Computed values

## La2ZnIn in P4/mmm, (110) facet, 5.3 Å thick layer
DFT (PBEsol) results
remark: doubtful: the cells may differ in a second way, such as a distortion that only some of them made, so their differences needn't come from the stated change
surface energy γ: 0.9 J/m2

## La3Pd2Si2N3 in I4/mmm, (100) facet, 3.9 Å thick layer
HSE06 hybrid DFT results
E_vac − EF: 2.6 eV